freestanding ZrO2 membrane with (100) faces and 8 cation layers, derived from the tetragonal P42/nmc polymorph, indexed in a 3.6 × 3.6 × 5.2 Å basis, double-sided H2O adsorption, 5 per side per 37 Å² cell; r²SCAN+rVV10 (remark: the same calculation in HSE06 missed its lab check; some molecules are loosely bound and turn easily; sensitive to the arrangement of H; the k-mesh can miss a band edge); ionisation energy (from the bulk band edge, mean of both faces): 6.09 eV
substrate-free Hf0.5Zr0.5O2 film with a thickness of 5 cation layers, cut parallel to the (110) plane of the polar Pca21 crystal, bare faces, alternately stacked Hf and Zr planes, polar direction parallel to c; one-shot HSE06 on r²SCAN+rVV10 orbitals and geometries (remark: not checked against measurements; the k-mesh can miss a band edge); ionisation energy (face with the higher vacuum level): 6.55 eV; ionisation energy (face with the lower vacuum level): 6.29 eV; electron affinity (face with the higher vacuum level): 1.65 eV; electron affinity (face with the lower vacuum level): 1.39 eV; computed band gap (counting any surface states): 4.90 eV
freestanding HfO2 membrane with (101) faces and 6 cation layers, derived from the tetragonal P42/nmc polymorph, indexed on a 3.6 × 3.6 × 5.2 Å cell, bare, doped with 1 N for O and 1 F for O per 45 Å² cell, dopants in the second cation layer; one-shot HSE06 on r²SCAN+rVV10 orbitals and geometries (remark: not checked against measurements; includes the doped film's leaving its phase; the k-mesh can miss a band edge); ionisation energy (face near the dopants): 5.60 eV; ionisation energy (far face): 7.99 eV; electron affinity (face near the dopants): 1.74 eV; electron affinity (far face): 4.12 eV; computed band gap (counting any surface states): 3.87 eV
a free-standing (210) film of 4 cation layers cut from brookite (Pbca) TiO2, indexed on a 9.2 × 5.4 × 5.1 Å cell, bare; r²SCAN+rVV10 (remark: the same calculation in HSE06 missed its lab check; the k-mesh can miss a band edge); ionisation energy (from the bulk band edge, mean of both faces): 7.53 eV